compound & space group & functional & result \\
\hline
AuBaFSe & Cmme, No. 67 & DFT-r2SCAN & r2SCAN high-frequency relative permittivity 5.40 \\
CeCoAl$_6$ & P4/mmm, tetragonal & DFT-r2SCAN & formation energy per atom -0.4 eV atom⁻¹ \\